DFT results

Compound; Space group; System; Method; Remark; Result
reaction Sc(MeCp)3* → Sc(cyclo[C(CH2)CHCHCHCH])(MeCp)2* + H* on Al/Sc-terminated Al3Sc(111) precovered with 3.4 C2H5 per nm²; -; surface cell area 2.03 nm²; harmonic transition-state theory on r2SCAN+rVV10//rev-vdW-DF2; "the same calculation in rev-vdW-DF2 missed its lab check on clean surfaces' barriers; the surface itself rearranges; the layer rearranges into a higher form than its reference, and a lower one may exist; may be too fast, as any rise to the separated fragments isn't counted"; "log10 of the forward rate coefficient in s⁻¹ at 200 °C 2.2; log10 of the forward rate coefficient in s⁻¹ at 300 °C 3.9; log10 of the forward rate coefficient in s⁻¹ at 400 °C 5.1"
single Co adatom on Cu(100) with Ir in a quarter of its top layer; -; -; DFT-PBEsol; "the same calculation in r2SCAN+rVV10 missed its lab check on metal adatoms; the adatom is partly embedded, or the surface buckles under it; the added element's arrangement is assumed"; adsorption energy referenced to the isolated gas-phase atom (negative if bound) -4.593 eV
Mo3Si (trimolybdenum silicide); No. 223; solute Zn atoms, chemical potentials bounded by the elemental phases or spontaneous vacancy formation, competing compounds not considered; optB86b-vdW on r2SCAN geometries; "the same calculation in r2SCAN missed its lab check; this route is in doubt"; "Q (V_Mo mechanism, equilibrium, Mo-rich, from the most stable site) 5.91 eV; activation energy for Mo-vacancy-mediated diffusion at equilibrium under Si-rich conditions, referenced to the most stable site 3.87 eV"
freestanding HfO2 membrane with (-101) faces and 8 cation layers, derived from the monoclinic P21/c polymorph; -; HCl adsorbed on both faces, 3 per 35 Å² on each; r2SCAN+rVV10; not checked against measurements; energy with respect to the bulk monoclinic (P21/c) phase and isolated HCl at 0 K -39.1 meV per cation
cubic yttrium oxide; -; Al_Y-Ge_Y associate, C1-symmetric defect with net charge +1; HSE06 at r2SCAN's lattice; -; average Al–O bond length over 2 bonds to the defect Al 1.852 angstrom
amorphous Nb2O5; -; one H2O molecule, at one cell's bottleneck, in a ring of 5 Nb and 5 O atoms, centred 1.65 Å from the nearest atom of the undisturbed glass, closest contact H to O 2.17 Å; PBE0-D3(BJ) on r2SCAN+rVV10 geometries; "not checked against measurements; a learned potential made the glass; bonds of the glass change; for the intact gas, which may also react with the glass; one of the path's saddles is unconfirmed, so the barrier may be too low; a lower path may be missing"; "permeation activation energy EP (maximum along the most favorable pathway through the glass, measured from the free gas) 0.57 eV; diffusion energy barrier ΔE_diff (top of the easiest pathway through the glass, with the lowest-energy site as zero) 1.34 eV"
O vacancy near the interface of SiO2 on the polar faces of Al0.25Ga0.75N; -; 1.1 Å into the amorphous SiO2 from interface 2, the N face, (000-1), of Al0.25Ga0.75N against SiO2, total charge 0, reaction: Si-Si + H2O → Si-OH + H-Si; DFT-r2SCAN; "one path at one site in one model; the bonds that change differ from those named; an end point may not be fully relaxed; the path dips below its end; not checked against measurements"; final-state energy on the reaction path, measured from the unreacted neutral site and isolated H2O -0.28 eV
the aqueous reaction S(O)2(OH)(OOH) + GeH2(OH)(SiH3) → H2SO4 + GeH2(OH)(OSiH3); -; undissociated molecules at 1 mol/L in pure water, no explicit solvent; LC-ωPBE-D3(BJ)/SMD//B3LYP-D4; checked against only a few measurements; ΔG_rxn at 25 °C -470.2 kJ/mol
corundum (alumina); -; point defect Re_Al, overall spin moment 1 μB when the defect charge is +3, 2 μB when it is +2; DFT-HSE06; such values missed their lab check; spectral width of the emission at T = 0 K (e⁻ capture, initial q = +3) 0.73 eV
CdTe (F-43m) with Li on 6.25% of the Cd sites (9.0×10²⁰ cm⁻³); -; periodic array of neutral dopants, at the undoped r2SCAN+rVV10 lattice, no spin-orbit coupling; HSE06 on r2SCAN geometries; not checked against measurements; scattering potential of the dopant for valence band holes (product of cell volume and r.m.s. matrix element, wave vector change 0.68 Å⁻¹, 0.19 eV from the band edge) 22 eV Å³
TiN(111)/o-Hf0.5Zr0.5O2/TiN(111) capacitor with 5.6 excess O atoms/nm²; -; "N atom (bonded to 5 Ti at 2.05 to 2.16 Å and 1 La at 2.42 Å; bonded to the added La; 1.1 Å into the electrode from the electrode's outer plane that the polarization points towards) at La on Ti's site (0.3 Å outside the electrode's outer plane that the polarization points towards) in a stack"; PBEsol ΔSCF on r2SCAN geometries; "atoms' shifts narrowly missed their lab check; one small model of the interface; the oxide has a head-to-head domain wall"; "Fermi-level-referenced N 1s binding energy (calibrated with one measured line) 397.37 eV; N 1s core-level shift relative to the mean binding energy inside the defect-free electrode 0.13 eV; N 1s binding energy shift due to initial-state effects, relative to the line averaged over the electrode interior before the defect is introduced 0.07 eV; N 1s BE shift due to core-hole screening, relative to the mean line inside the electrode with the defect absent 0.06 eV"
H–Si(100)(2×1) with one Si–H bond per dimer atom; -; "band of the skeletal bend at C bonded to two C and O (mixed with the rock of CH3 bonded to C; the 3rd highest in wavenumber of 4 such; 2 modes per cell) at the reacting site after the step Si-H* + Ir(acac)3 → Si-Ir(acac)2* + Hacac, cell area 1.2 nm²"; rev-vdW-DF2; the product may have lower forms; intensity-weighted mean harmonic frequency 529 cm^-1
Nb(CH3)3Cl2 + HI → Nb(CH3)2Cl2I + CH4 (gas-phase protonolysis); -; -; ωB97X-D3(BJ); -; "S(TS) − S(separated reactants) at 298 K and 1 bar on the singlet spin surface -157.0 J/(mol K); zero-point energy of the singlet transition state relative to the separated reactants 5.1 kJ/mol"
Zn2SnO4 (P4122) doped with 3.1×10^21 cm^-3 Ce on Zn sites (12.5% substitution); -; r2SCAN cell dimensions of the dopant-free crystal, periodic neutral dopants on 4-coordinate sites with O ligands, spin-orbit effects excluded; HSE06 on r2SCAN geometries; not checked against measurements; "rigid-band EF − E_CBM of the pure host at equal electron concentration 1.938 eV; Fermi-level density of states N(EF) for the same number of electrons in rigid host bands 3.4e+21 per eV per cm³"
Mo; Im-3m; cleavage through a sheet of Re on Mo sites in the (100) plane, 2.52 Re per nm² or 1 per 4 primitive cells of the plane, neutral cell, cut between atomic planes 1.58 Å apart; PBEsol on rescaled r2SCAN geometries; "the same calculation in r2SCAN missed its lab check; may be of another magnetic state"; "relaxed ΔW_sep per Re atom (bulk-to-surface E_seg, negative if embrittling) 0.08 eV; relative change in relaxed cleavage energy compared with the pristine crystal 0.4 %"
an O vacancy in amorphous In-Hf-Zn oxide (In:Hf:Zn = 3:1:2); -; 23 sampled sites that can trap electrons, Fermi level at the conduction band minimum; DFT-r2SCAN; "a learned potential made the glass; not checked against measurements"; "proportion of sites with equilibrium charge state +2 91 %; proportion of sites with equilibrium charge state 0 9 %"
a-SiO2 terminated by OH at an areal density of 4.1 nm⁻²; -; "band of the twist of CH2 bonded to two C (mixed with the rock of CH3 bonded to C; bend of CH bonded to two C and Ru; one mode per cell) at the reacting site before the step O-H* + O-Ru(EtCp)* → (O)2Ru* + EtCpH (earlier: Ru(EtCp)(dmpd) binds at O-H and loses dmpd as Hdmpd; dmpd = 2,4-dimethylpentadienyl), cell area 1.5 nm²"; r2SCAN+rVV10; one small patch, and a learned potential made the glass; participation of the named motion in the band 50 %
Nb (niobium); No. 229; Hf diffusion via vacancies, substitutional on the Nb site, paired with V_Nb; RPBE on r2SCAN geometries; the same calculation in r2SCAN missed its lab check on differences between solutes; "Ea for diffusion, equilibrium cv 2.88 eV; activation energy of diffusion at a fixed vacancy concentration 0.27 eV"
third transition state in the aqueous cleavage of the Si-F bond of Si(OH)3-F by water; -; "4 further explicit waters, in pure water, associative path; at this point: Si-F breaks"; ωB97M-V/SMD//B3LYP-D4; -; "Wiberg bond order (WBO) of the silicon–fluorine bond to the leaving group 0.20; IAO partial charge of the central Si 1.92 e; partial charge on the leaving fluorine from intrinsic atomic orbital analysis -0.71 e"
a single Pt adatom on monolayer 1T-HfSe2; -; -; DFT-PBEsol; the same calculation in r2SCAN+rVV10 missed its lab check on barriers; minimum activation energy for surface diffusion by hopping 0.639 eV
(CH3)3CNH2* → CH3C(CH2)(CH3)NH2* + H* on acac-precovered Ru(0001) (2.5 acac/nm²); -; 1.59 nm² cell, acac: acetylacetonate; optB88-vdW//rev-vdW-DF2; "the same calculation in rev-vdW-DF2 missed its lab check on clean surfaces' barriers; the clean surface's cell may differ in width"; difference in gas-referenced transition-state energy between the covered and clean surfaces (covered − clean) 0.13 eV
CH2 adsorbed on Rh(100); -; -; RPBE//rev-vdW-DF2; the same calculation in rev-vdW-DF2 missed its lab check; ΔEf [CH4(g)/H2(g) reference] 1.12 eV
bare Al(111); -; ordered monolayer of the carboxylic acid C13H23F3O2 (R-COOH → RCOO* + ½ H2, R = 12,12,12-trifluorododecyl), 4.15 molecules per nm², 2 per cell; rev-vdW-DF2; "not checked against measurements; a thicker slab binds a little more weakly"; "energy of reaction per attached molecule starting from the unfunctionalised substrate and the gas (negative if downhill) -2.76 eV; reaction energy per unit area relative to the uncoated surface and gas-phase molecules (negative = favorable) -11.4 eV/nm²"
a-InGaZnO4 (low density, 5.53 g/cc); -; "Ga atom (bonded to 4 O; 2.80 Å from the defect) at interstitial H (charge +1; as a hydroxyl; nearest metals Zn at 2.4 Å, Ga at 2.7 Å, Zn at 2.8 Å, Ga at 2.8 Å and Zn at 2.9 Å)"; LAK on r2SCAN geometries; "such values missed their lab check; a learned potential made the glass; the sign means little, as η is near 1"; C_Q (e²qQ/h) of ⁷¹Ga 15.3 MHz